DFT results

β-WP2 (010)/orthorhombic BaAg2 (011) interface by r2SCAN+rVV10 => work of separation 1.30 J m⁻², minimum atom–atom distance between film and substrate 2.57 Å, V_CPD 2.66 eV
bcc Na (100)/β′-TaRu (101) interface by r2SCAN+rVV10 => work of separation 1.33 J m⁻², minimum atom–atom distance between film and substrate 2.75 Å, V_CPD -1.99 eV
orthorhombic PdP2O6 (210)/tetragonal BaTiO3 (100) interface by r2SCAN+rVV10 => work of separation 0.769 J m⁻², minimum atom–atom distance between film and substrate 2.00 Å, interface dipole potential 0.727 eV
tetragonal Ga2AsP (001) [zincblende (100)]/cubic CaO (100) interface by r2SCAN+rVV10 => work of separation 0.895 J m⁻², minimum atom–atom distance between film and substrate 1.96 Å, interface dipole potential 2.68 eV
Fm-3m Rb2S(110) on R-3m RbLaS2(10-14) by r2SCAN+rVV10 => work of separation 0.438 J m⁻², minimum atom–atom distance between film and substrate 2.94 Å, interface dipole potential -0.856 eV
monoclinic MgMoO4 (010)/cubic Ge (111) interface by r2SCAN+rVV10 => work of separation 0.349 J m⁻², minimum atom–atom distance between film and substrate 2.00 Å, interface dipole potential -0.844 eV
Ni(111) on MoO3(100) (molybdite structure) by r2SCAN+rVV10 (remark: this method failed a lab check: a work of adhesion's change between two substrates) => work of separation 0.990 J m⁻², W_adh (upper limit 2 × metal surface energy) 0.994 J m⁻², contact angle θ 127 degrees
orthorhombic Mo2C (101)/hexagonal CaAgP (0001) interface by r2SCAN+rVV10 (remark: this method failed a lab check: work of separation) => work of separation 2.61 J m⁻²
cubic TiN (100)/cubic MgRh2O4 (100) interface by r2SCAN+rVV10 (remark: this method failed a lab check: work of separation) => work of separation 3.28 J m⁻²
hexagonal C (0001)/monoclinic LaVO4 (011) interface by r2SCAN+rVV10 (remark: this method failed a lab check: work of separation) => work of separation 0.209 J m⁻²
tetragonal NaMgAs (001)/hexagonal MoTe2 (0001) interface by r2SCAN+rVV10 => work of separation 0.337 J m⁻², minimum atom–atom distance between film and substrate 3.28 Å, interface dipole potential -1.29 eV
P6/mmm HfB2(10-11) on Fm-3m ThGe(100), fit 2 by r2SCAN+rVV10 => work of separation 2.80 J m⁻², minimum atom–atom distance between film and substrate 2.36 Å, V_CPD 0.408 eV